Computed values

calcium gold copper silicide (CaAuCuSi2) (space group I-4m2) by r²SCAN -> crystallographic density D_x 6.791 g/cm^3, mean nearest-neighbour (NN) spacing 2.557 Å, a-axis length 4.157 Å, lattice parameter c 10.10 Å, mean bond length between the Au site and its 4 nearest neighbours 2.484 Å
IrAsO4 (space group I4_1md) by vdW-DF-C09 -> mean density of states in a window of roughly ±0.4 eV centred on E_F 0.384 states/eV per atom, spin polarization P close to the Fermi level -4.57 %, maximum local spin moment 0.103 μB
Pt-Mg-Al compound Pt9MgAl2 (space group P-3m1) by GGA-PBEsol -> crystallographic density D_x 17.30 g/cm^3, mean nearest-neighbour (NN) spacing 2.717 Å, a-axis length 5.499 Å, lattice parameter c 6.723 Å, mean bond length between the Mg site and its 12 nearest neighbours 2.760 Å
strontium ruthenium aluminum oxide (Sr2RuAlO6) (space group Fm-3m), (001) biaxial strain, ε = +1% by HSE (remark: not the ground state) -> crystallographic density D_x 5.787 g/cm^3, mean nearest-neighbour (NN) spacing 2.075 Å, minimum first-shell distance around Al 1.884 Å, largest Al–ligand distance in the first coordination shell 1.934 Å, out-of-plane strain ε_⊥ for the (001) orientation -0.747 %
CdHg4Se4Te (space group Imm2) by PET-OMat-S (machine-learned potential) -> V/N 32 Å³ per atom
beta-ZrSi (space group Cmcm), +3% biaxial strain in the (010) plane, other dimensions held by GGA-PBEsol (remark: without LO-TO splitting) -> highest phonon wavenumber at q = 0 (without LO–TO splitting) 353 cm-1
gallium aluminum nitride (GaAlN2) (space group Cm), uniaxially strained by +2.25% along [100], zero transverse strain by HSE -> calculated band gap E_g 4.1 eV
BeZn4S4Te (space group R3m) by PET-OMAD-S (machine-learned potential) -> E_f -0.7 eV/atom